Computed values

compound & case & method & remark & result \\
\hline
a free-standing (111) film of 5 cation layers cut from polar orthorhombic (Pca21) Hf0.5Zr0.5O2 & polar axis c, Hf and Zr in alternate planes, with 1 × (O replaced by 2 Cl) on each face per 45 Å² cell & r2SCAN+rVV10 & not checked against measurements; it may have no barrier to the lower form; only metastable & average bond length of 4-fold coordinated O at the positive polar surface 2.22 Å; average Bader charge of O_4c on the P+ surface -1.36 e \\
vacuum-separated HfO₂ (100) slab containing 6 cation layers and constructed from the monoclinic structure (space group P21/c) & adsorbate density 4 H₂O/27 Å² on each face & r2SCAN+rVV10 & not checked against measurements & mean d(M–O_4c) at the surface 2.17 Å; mean Bader charge qB of μ_4-O at the surface -1.35 e; mean surface M–(μ_1-OH) distance 2.02 Å; average Bader charge of surface OH bonded to 1 cation -0.65 e; mean bond distance from surface OH to its 2 neighbouring cations 2.11 Å; average net charge from Bader analysis of surface OH attached to 2 metal centers -0.66 e \\
isolated slab with 5 metal-atom layers built from bulk ferroelectric Pca21 ZrO₂ in the (111) orientation & polar axis along c, 4 HF adsorbed on each surface per 46 Å² cell & r2SCAN+rVV10 & not checked against measurements & mean M–(μ_4-O) bond distance on the face with negative bound charge 2.19 Å; ⟨q_Bader⟩ of O bound to 4 cations at the P− face -1.34 e; mean Bader charge of H2O bound to no cations (at the polarization's negative face) 0.06 e; mean bond length ⟨d⟩ between H₂O and its 1 cation neighbour on the face with negative bound charge 2.15 Å; mean q_Bader of H₂O bound to 1 cation (P− surface) 0.04 e \\